the La$_{5}$Si$_{3}$/silicon(111) interface, with interfacial Pt was studied in r2SCAN meta-GGA, where its energy per unit interface area equals -0.56 J/m2.